## Hf2Mn3Fe (space group P63/mmc)
r2SCAN results
heat of formation: -0.10 eV atom⁻¹

## HfCoAs (space group Pnma)
PET-OMat-S (machine-learned potential) results
heat of formation: -0.78 eV atom⁻¹

## V3PtRh4 (space group Amm2)
r2SCAN results
heat of formation: -0.42 eV atom⁻¹

## Ru5Ni5IrCo (space group Imm2)
PET-OMat-S (machine-learned potential) results
heat of formation: 0.13 eV atom⁻¹

## Hf6Sb2As (space group P-62m)
HSE06 results
remark: doubtful: it includes the strain energy of another functional's geometry
heat of formation: -0.66 eV atom⁻¹

## Ti2WCu4Al (space group P21/m)
r2SCAN+D3(BJ) results
remark: doubtful: it includes the strain energy of another functional's geometry
heat of formation: -0.03 eV atom⁻¹

## AgAuAl2O4 (space group C2/m)
revTPSS results
remark: doubtful: it includes the strain energy of another functional's geometry
heat of formation: -1.95 eV atom⁻¹

## CaPdCd (space group Pnma)
r2SCAN+D3(BJ)-ATM results
heat of formation: -0.63 eV atom⁻¹